Crystal & Space group & Theory & Result \\
\hline
AsCsTe$_2$ & P4/mbm & PET-MAD-S 1.6 (machine-learned potential) & Hill shear modulus 7.32 GPa; Young's modulus E in the Hill approximation 19.15 GPa; stiffness matrix element C11 19.16 GPa; stiffness matrix element C12 14.83 GPa; stiffness matrix element C13 7.85 GPa; stiffness matrix element C33 58.95 GPa \\
Al$_8$CaCo$_2$Zn & Cmmm & MACE-MPA-0 (machine-learned potential) & Hill shear modulus 40.78 GPa; Young's modulus E in the Hill approximation 104.3 GPa \\
CsRbSn2Br6 & P4/mmm & PET-OMat-S (machine-learned potential) & Hill shear modulus 7.98 GPa; Young's modulus E in the Hill approximation 21.02 GPa; stiffness matrix element C11 43.73 GPa; stiffness matrix element C12 7.08 GPa; stiffness matrix element C13 6.85 GPa; stiffness matrix element C33 43.36 GPa \\
As$_6$In$_7$P & R3m & SevenNet-0 (machine-learned potential) & Hill shear modulus 17.45 GPa; Young's modulus E in the Hill approximation 46.01 GPa; stiffness matrix element C11 67.67 GPa; stiffness matrix element C12 31.09 GPa; stiffness matrix element C13 28.86 GPa; stiffness matrix element C33 67.72 GPa \\